Computed values

Task: estimate the r2SCAN meta-GGA result for MgGeF6 in R-3, rhombohedral (remark: without LO-TO splitting).
Answer: highest phonon wavenumber at q = 0 (without LO–TO splitting) 673 cm-1

Q: What does r2SCAN+rVV10 give for Ba3Cu2Zn2As4 in P-3m1, trigonal (remark: without LO-TO splitting)?
A: The highest phonon wavenumber at q = 0 (without LO–TO splitting) is 200 cm-1.

Q: What does r2SCAN meta-GGA give for MgAl2Si6O16 in P1, triclinic (remark: without LO-TO splitting)?
A: The highest phonon wavenumber at q = 0 (without LO–TO splitting) is 1213 cm-1.

Q: What does r2SCAN+rVV10 give for Sr2Bi in I4/mmm, tetragonal (remark: without LO-TO splitting)?
A: The highest phonon wavenumber at q = 0 (without LO–TO splitting) is 138 cm-1.